Simulation summary

Zr2CrFe3 (space group Amm2)
functional: GGA-PBE
cell volume per atom: 14.5 Å³ per atom

In4TeSe2S (space group P3m1)
functional: r2SCAN+D3(BJ)
cell volume per atom: 30.3 Å³ per atom

Cd2Al3GaS8 (space group C2), +3% biaxial strain in the (010) plane
functional: GGA-PBEsol
remark: doubtful
harmonic mean of the directional hole effective masses: 1.057 m_0

LiScO2 (space group Pnma)
functional: GGA-PBEsol
remark: doubtful
harmonic mean of the directional hole effective masses: 0.978 m_0

SnGe2Si5 (space group P3m1), at 4 GPa
functional: GFN1-xTB (tight binding)
DOS within ~0.2 eV of EF: 0.120 states/eV per atom

CaIn2SbP (space group P63mc)
functional: LAK
remark: doubtful: it includes the strain energy of another functional's geometry
E_form: -0.61 eV atom⁻¹

BaSrZr2O6 (space group Pmm2)
functional: optB88-vdW
calculated minimum direct band gap: 3.590 eV

NaLiSO4 (space group P6_3)
functional: GGA-PBE
E_form: -1.85 eV atom⁻¹